GFN1-xTB (tight binding) run on PbSi3CGe3 in P3m1 finished: C33 = 157.1 GPa, C44 = 27.39 GPa, polycrystalline Poisson's ratio ν (Hill average) = 0.305, v_L (polycrystal) = 5.124 km/s, polycrystalline transverse sound velocity = 2.712 km/s, Debye temperature from elastic constants = 324.0 K
DFT-PBEsol run on Sr2Mo2NO5 in P4/mmm finished: C33 = 396.6 GPa, C44 = 84.37 GPa, polycrystalline Poisson's ratio ν (Hill average) = 0.281, v_L (polycrystal) = 7.422 km/s, polycrystalline transverse sound velocity = 4.093 km/s, Debye temperature from elastic constants = 588.3 K
DFT-r2SCAN run on Sc4Ni3In in R-3m, on the lattice of Sc4Pd3In finished: C33 = 111.5 GPa, C44 = 32.86 GPa, polycrystalline Poisson's ratio ν (Hill average) = 0.303, v_L (polycrystal) = 4.529 km/s, polycrystalline transverse sound velocity = 2.407 km/s, Debye temperature from elastic constants = 300.2 K
DFT-HSE06 run on Zr6RuGa2 in P-62m finished: C33 = 185.7 GPa, C44 = 61.86 GPa, polycrystalline Poisson's ratio ν (Hill average) = 0.291, v_L (polycrystal) = 5.163 km/s, polycrystalline transverse sound velocity = 2.802 km/s, Debye temperature from elastic constants = 341.6 K
rVV10 run on SiSb in R3m finished: C33 = 29.42 GPa, C44 = 12.12 GPa, polycrystalline Poisson's ratio ν (Hill average) = 0.238
DFT-r2SCAN run on Hf2NbGa2 in P4/mbm, on the lattice of Ta2NbGa2 finished: C33 = 287.8 GPa, C44 = 148.9 GPa, polycrystalline Poisson's ratio ν (Hill average) = 0.267, v_L (polycrystal) = 5.579 km/s, polycrystalline transverse sound velocity = 3.145 km/s, Debye temperature from elastic constants = 408.9 K
DFT-r2SCAN run on Sc4Ag2LiAl in R-3m finished: C33 = 136.4 GPa, C44 = 30.03 GPa, polycrystalline Poisson's ratio ν (Hill average) = 0.295, v_L (polycrystal) = 5.116 km/s, polycrystalline transverse sound velocity = 2.757 km/s, Debye temperature from elastic constants = 337.3 K
DFT-r2SCAN run on Hf3Sn2 in P4/mbm finished: C33 = 162.3 GPa, C44 = 85.47 GPa, polycrystalline Poisson's ratio ν (Hill average) = 0.264, v_L (polycrystal) = 4.250 km/s, polycrystalline transverse sound velocity = 2.408 km/s, Debye temperature from elastic constants = 284.5 K
DFT-r2SCAN run on BaLuTe2H in P4/mmm, on the lattice of BaLuTe2F finished: C33 = 74.24 GPa, C44 = 16.50 GPa, polycrystalline Poisson's ratio ν (Hill average) = 0.237, v_L (polycrystal) = 3.459 km/s, polycrystalline transverse sound velocity = 2.032 km/s, Debye temperature from elastic constants = 214.2 K
DFT-r2SCAN run on Hf5ZrSe3 in R3 finished: C33 = 230.4 GPa, C44 = 89.49 GPa, polycrystalline Poisson's ratio ν (Hill average) = 0.328, v_L (polycrystal) = 4.131 km/s, polycrystalline transverse sound velocity = 2.091 km/s, Debye temperature from elastic constants = 252.4 K
DFT-PBEsol run on SrAg2Al3 in P6/mmm finished: C33 = 162.4 GPa, C44 = 52.58 GPa, polycrystalline Poisson's ratio ν (Hill average) = 0.236, v_L (polycrystal) = 5.135 km/s, polycrystalline transverse sound velocity = 3.018 km/s, Debye temperature from elastic constants = 368.3 K
DFT-HSE06 run on ScNbNi4Al2 in P-6m2 finished: C33 = 229.0 GPa, C44 = 40.47 GPa, polycrystalline Poisson's ratio ν (Hill average) = 0.344, v_L (polycrystal) = 5.934 km/s, polycrystalline transverse sound velocity = 2.893 km/s, Debye temperature from elastic constants = 403.0 K